Calculated properties

Crystal	System	Method	Remark	Result
bare TiN (100) substrate	F atom (in C2F3O2; bonded to C; one of 3 alike) of reacted CF3COOH (split into C2F3O2 (on Ti) and H (on N)), θ = 0.86 nm⁻²	PBEsol ΔSCF on r2SCAN+rVV10 geometries	its lab check passed, but had no case like this; other products may be lower; the hole is probably overscreened in this small cell; a charge-transfer final state, so the main line may lie higher	F 1s binding energy (referenced to the Fermi level, calibrated to one measured line) 688.94 eV
interstitial H atom in the vicinity of the a-HfO2/a-InGa3Zn2O8 interface	amorphous InGa3Zn2O8 layer, 1.4 Å away from interface 1, bonded to 1 oxygen when the charge is +1, and to 1 indium and 1 zinc when it is -1	hybrid DFT (HSE06)	one site in one model; shallow levels aren't counted	thermodynamically stable charge state for all Fermi levels in the gap of amorphous InGa3Zn2O8 1 e